First-principles data

RPBE run on cubic Ca3InO(100) slab [Pm-3m] finished: RPBE ΔE_ads(*H) = -0.60 eV
r2SCAN+rVV10 run on cubic PdAs2 [Pa-3] finished: ΔEf = -0.36 eV per atom
r2SCAN+rVV10 run on ScTiP [P4/nmm] finished: theoretical band gap = 0.00 eV
r²SCAN run on orthorhombic Ti3MoRe2(120) slab [Cmmm] finished: surface energy σ = 2.68 J m⁻²
r2SCAN+rVV10 run on monoclinic Ag2PbHgTe3S [Cm] finished: density ρ = 6.82 g cm⁻³, energy relative to competing phases = 140 meV atom⁻¹, cohesion energy = 2.67 eV per atom, electronic density of states at the Fermi level N(EF) = 0.17 per eV per atom
r²SCAN run on orthorhombic Ti4CuN2 [Cmcm] finished: net spin moment = 0.00 Bohr magnetons per atom
r²SCAN run on Ba7Sr8NiO16 [C2/m] finished: mean atomic volume = 18.5 A^3/atom
LDA run on tetragonal CoNiSi4 [P4/mmm] finished: ΔEf = -0.58 eV per atom